DFT results

When orthorhombic Mg3Pd2Cu (Cmmm, #65) is calculated with DFT (r2SCAN), the hyperbolic bandwidth is 0.00 eV and the mean interband ε″ (800–2500 nm) is 23.